Simulation summary

Au2AgZn [P4/mmm] was studied in PET-OMAD-S (machine-learned potential), where its single-crystal elastic constant C44 equals 47.87 GPa, its Voigt-Reuss-Hill Poisson ratio ν_VRH equals 0.407, its polycrystalline P-wave velocity equals 3.370 km s⁻¹, its polycrystalline shear wave velocity equals 1.332 km s⁻¹ and its Debye temperature (elastic) equals 178.3 K.
BaMgTe₂ [R3̄m] was studied in PET-OMAD-S (machine-learned potential), where its single-crystal elastic constant C44 equals 23.04 GPa, its Voigt-Reuss-Hill Poisson ratio ν_VRH equals 0.289, its polycrystalline P-wave velocity equals 3.470 km s⁻¹, its polycrystalline shear wave velocity equals 1.889 km s⁻¹ and its Debye temperature (elastic) equals 195.6 K.